According to GGA-PBEsol, SiO2 (P3121) (α-quartz structure, in biaxial tension in (0001), equal strains in the plane, free along its normal) has an average biaxial true stress at 20% equibiaxial strain of 23.2 GPa, an average biaxial true stress at 22% equibiaxial strain of 25.9 GPa, an average biaxial true stress at 24% equibiaxial strain of 28.8 GPa, an average biaxial true stress at 26% equibiaxial strain of 32.4 GPa, an average biaxial true stress at 28% equibiaxial strain of 36.2 GPa and an average biaxial true stress at 30% equibiaxial strain of 40.2 GPa.

At the RPBE level, NiSi (nickel monosilicide) (Pnma) (MnP-type structure, axes b < a < c, in biaxial tension in (001), equal strains in the plane, free along its normal) (remark: not well converged with the k-mesh, so an early peak may not be real) shows an average biaxial true stress at 0.8% equibiaxial strain of 2.15 GPa, an average biaxial true stress at 2% equibiaxial strain of 5.07 GPa, an average biaxial true stress at 4% equibiaxial strain of 8.66 GPa, an average biaxial true stress at 6% equibiaxial strain of 10.9 GPa, an average biaxial true stress at 8% equibiaxial strain of 12.2 GPa and an average biaxial true stress at 10% equibiaxial strain of 13.6 GPa.

According to RPBE, Ge (Fd-3m) (in biaxial tension in (100), equal strains in the plane, free along its normal) has an average biaxial true stress at 12% equibiaxial strain of 7.56 GPa, an average biaxial true stress at 14% equibiaxial strain of 8.03 GPa, an average biaxial true stress at 16% equibiaxial strain of 8.23 GPa, an average biaxial true stress at 17% equibiaxial strain of 8.32 GPa, an average biaxial true stress at 18% equibiaxial strain of 8.24 GPa and an average biaxial true stress at 19% equibiaxial strain of 8.01 GPa.